{"formula": "triclinic strontium sulfide Sr2S3", "sg": "P-1", "xc": "r²SCAN", "theoretical lowest direct bandgap [eV]": 1.825}